Calculated properties

We ran DFT-r2SCAN on Au on Mo's site in amorphous Mo2C (mean over sites) (remark: not checked against measurements; a learned potential made the glass; some hops differ from the host atom's; sites were chosen for an easy hop of the host's atom) and found that its Eb(solute–V_Mo), neighbouring pair, positive for attraction is 0.38 eV.